DFT results

| formula | symmetry | theory | calculated minimum direct band gap [eV] | reciprocal of the direction-averaged inverse hole effective mass [m_e] |
|---|---|---|---|---|
| AlCuSeTe | Cc, no. 9 | HISS | 2.680 | 0.380 |